DFT-r2SCAN predicts that Ra3MgNb2O9 in P-3m1, trigonal has a volume of 14.3 Å3/atom.
DFT-r2SCAN gives ScNbZn17 in R3m a ratio of absorption cross-section to particle volume for a small sphere suspended in water at wavelengths of 400 to 700 nm of 8.6 μm²/μm³ and a ratio of absorption cross-section to particle volume for a small sphere suspended in water at wavelengths of 700 to 1350 nm of 4.2 μm²/μm³.
r2SCAN+rVV10 gives Rb2ScPaS4 in P2/m, monoclinic a magnetic moment per atom of 0.00 μ_B/atom.
r2SCAN+rVV10 shifted to the HSE06 gap gives Cs4Pr3BiS8 in R-3m, rhombohedral a static refractive index n(0) of 2.29, an optical dielectric constant of 5.22, a 589 nm refractive index of 2.42, a long-wavelength birefringence of 0.112, a birefringence at 589 nm of 0.149 and an Abbe number (ν_d) of 12.
DFT-r2SCAN gives PdAu5Bi4 in I4, tetragonal an imaginary part of the interband dielectric function at 3 eV of 12 and an imaginary part of the interband dielectric function at 5 eV of 5.4.
r2SCAN+U predicts that AgCuPO4 in I-4, tetragonal has an average net Bader charge per Ag atom of 0.72 e, an average net Bader charge per Cu atom of 1.26 e, an average net Bader charge per P atom of 3.86 e and an average net Bader charge per O atom of -1.46 e.
DFT-r2SCAN gives CuSc2Se4 in Fd-3m, cubic a copper 3d occupation number per atom of 9.6, a mean energy of the filled copper 3d states measured from the Fermi level of -1.78 eV, a scandium 3d occupation number per atom of 1.6, a selenium 4p occupation number per atom of 4.7 and a mean energy of the filled selenium 4p states measured from the Fermi level of -2.24 eV.
DFT-r2SCAN predicts that YRhZnGe2 in I-4m2, tetragonal has a formation enthalpy of -0.70 eV per atom.